DFT results

monoclinic CsGaSe$_3$ (cesium gallium selenide) (P2$_1$/c); r2SCAN+rVV10; bulk elastic modulus 15 GPa